Calculated properties

HSE06 on r2SCAN geometries gives a Ga atom (bonded to 4 O; 3.48 Å from the defect) at an O vacancy (charge +2; the missing O was bonded to 3 In; nearest metals In at 2.1 Å, In at 2.2 Å, In at 2.2 Å, Zn at 3.0 Å and In at 3.2 Å) in am-InGaZnO4 (remark: such values missed their lab check; a learned potential made the glass) a quadrupole coupling C_Q of ⁷¹Ga of -16.6 MHz.